{"compound": "monoclinic ordered RuAs1.5P0.5", "space_group": "Pm, monoclinic", "method": "HSEsol", "computed band gap [eV]": 0.8}
{"compound": "tetragonal W2P", "space_group": "I4/mcm, tetragonal", "method": "TM", "average DOS within approximately ±0.2 eV of the Fermi level [states/eV per atom]": 0.625}
{"compound": "rhombohedral cadmium cyanamide", "space_group": "R-3m, rhombohedral", "method": "LDA", "computed Eg (direct) [eV]": 2.252}
{"compound": "orthorhombic Ta2V3", "space_group": "Fmmm, orthorhombic", "method": "HSE", "remark": "without LO-TO splitting", "top zone-centre optical mode [cm⁻¹]": 271}
{"compound": "Ta3Co5", "space_group": "Cmmm", "method": "r²SCAN", "mass per unit volume [g cm⁻³]": 13.49, "mean nearest-neighbour (NN) spacing [Å]": 2.515, "unit-cell edge length a [Å]": 6.873, "unit-cell edge length b [Å]": 7.777, "unit cell dimension c [Å]": 3.857, "avg. distance from Co to its 12 NNs [Å]": 2.640}
{"compound": "trigonal In2Ga2NSb3", "space_group": "P3m1, trigonal", "method": "HSE", "atomic volume [Å^3/atom]": 27}
{"compound": "Hg4SSe2Te", "space_group": "Pmm2", "method": "MACE-MPA-0 (machine-learned potential)", "arithmetic mean of the Voigt and Reuss shear moduli [GPa]": 13.64, "Young's modulus (Voigt–Reuss–Hill average) [GPa]": 36.72, "isotropic Poisson ratio (VRH)": 0.346, "polycrystalline longitudinal elastic wave velocity vl [km/s]": 2.804, "shear sound speed (polycrystalline) [km/s]": 1.360, "Debye temperature ΘD from the average sound velocity [K]": 144.0}
{"compound": "B2 PdCu", "system": "(111)-plane biaxial strain: -1.5%, cell clamped out of plane", "method": "HSE", "lowest zone-centre optic mode frequency (negative when imaginary) [cm⁻¹]": 211.5}